- dried amorphous SiO2 substrate with exposed, strained silicon sites and 1.4 × 10¹⁴ free OH groups per cm², C atom (bonded to H, 2 C and Ru, and to Si of the surface) of intact adsorbed (benzene)(1,3-cyclohexadiene)ruthenium, surface coverage 0.69 nm⁻²: HSE06 ΔSCF on r2SCAN+rVV10 geometries (remark: its lab check passed, but had no case like this; one small patch, and a learned potential made the glass; the surface is metastable, as it has a lower form) core-level C 1s binding energy (from the vacuum level of the adsorbate-free surface, calibrated to one measured line) 291.16 eV
- fluorinated wurtzite-phase ZnO(10-10) carrying 11.9 F/nm², C atom (bonded to H and 2 O) of intact adsorbed HCOOH, surface coverage 0.75 nm⁻²: PBEsol ΔSCF on r2SCAN+rVV10 geometries (remark: its lab check passed, but had no case like this; the surface is metastable, as it has a lower form; at best metastable, as a reacted form is lower; less sure, as electrons probably drifted into a level that the hole pulls down) core-level C 1s binding energy (from the vacuum level of the adsorbate-free surface, calibrated to one measured line) 295.34 eV
- bare Cu(111), C atom (bonded to H, 2 C and La; one of 15 alike) of intact adsorbed LaCp3, coverage 1.14 per nm²: r2SCAN ΔSCF on r2SCAN+rVV10 geometries (remark: its lab check passed, but had no case like this; at best metastable, as a reacted form is lower) core-level C 1s binding energy (from the Fermi level, calibrated to one measured line) 283.48 eV
- bare TiN(100), C atom (in C4H12NSi; bonded to N and 3 C) of the adsorbed product of the step SiH2(NHtBu)2 → SiH2(NHtBu)* + NHtBu*, coverage 0.86 per nm²: RPBE ΔSCF on r2SCAN+rVV10 geometries (remark: its lab check passed, but had no case like this; the program warned about the relaxation's electronic state; the product may have lower forms; the hole is probably overscreened in this small cell) core-level C 1s binding energy (from the Fermi level, calibrated to one measured line) 287.61 eV
- surface-fluorinated (-111)-oriented monoclinic HfO2 (fluorine areal density 18.3 nm⁻²), C atom (bonded to 3 H and C; C-C 1.51 Å; one of 3 alike) of intact adsorbed Si(OEt)4, surface coverage 0.76 nm⁻²: r2SCAN ΔSCF on r2SCAN+rVV10 geometries (remark: its lab check passed, but had no case like this; the surface is metastable, as it has a lower form; a bond of the surface opens) core-level C 1s binding energy (from the vacuum level of the adsorbate-free surface, calibrated to one measured line) 291.94 eV
- bare β-Si3N4 (10-10) surface, C atom (in CH3In; bonded to 3 H and In) of reacted InMe3 (split into CH3In (on N) and 2 × CH3 (on Si)), surface coverage 0.76 nm⁻²: r2SCAN ΔSCF on r2SCAN+rVV10 geometries (remark: its lab check passed, but had no case like this; other products may be lower) core-level C 1s binding energy (from the vacuum level of the adsorbate-free surface, calibrated to one measured line) 290.81 eV
- clean m-ZrO2(-111), C atom (in C12H29N3Ta; bonded to 2 H, N and C; one of 4 alike) of reacted Ta(NtBu)(NEt2)3 (split into C12H29N3Ta (on O and Zr) and C4H10N (on Zr)), surface coverage 0.56 nm⁻²: PBEsol ΔSCF on r2SCAN+rVV10 geometries (remark: its lab check passed, but had no case like this; other products may be lower) core-level C 1s binding energy (from the vacuum level of the adsorbate-free surface, calibrated to one measured line) 291.15 eV
- amorphous Al2O3 with 7.2 OH per nm², C atom (in a molecule with no bond to the surface; bonded to O and W; one of 6 alike) of intact adsorbed W(CO)6, coverage 0.90 per nm²: PBEsol ΔSCF on r2SCAN+rVV10 geometries (remark: its lab check passed, but had no case like this; one small patch, and a learned potential made the glass; the surface is metastable, as it has a lower form; a bond of the surface opens) core-level C 1s binding energy (from the vacuum level of the adsorbate-free surface, calibrated to one measured line) 292.48 eV
- Si(100)-(2×1), with one F on each dimer atom, C atom (in C5H2F6O2; bonded to O and 2 C) of reacted hexafluoroacetylacetone (enol) (inserted into a surface Si-Si bond), coverage 0.85 per nm²: PBEsol ΔSCF on r2SCAN+rVV10 geometries (remark: its lab check passed, but had no case like this; other products may be lower) core-level C 1s binding energy (from the vacuum level of the adsorbate-free surface, calibrated to one measured line) 292.45 eV
- non-crystalline Ta2O5 carrying 4.7 OH per nm² of surface, C atom (bonded to 3 H and O) of intact adsorbed MeOH, surface coverage 0.79 nm⁻²: r2SCAN ΔSCF on r2SCAN+rVV10 geometries (remark: its lab check passed, but had no case like this; one small patch, and a learned potential made the glass; the surface is metastable, as it has a lower form) core-level C 1s binding energy (from the vacuum level of the adsorbate-free surface, calibrated to one measured line) 291.62 eV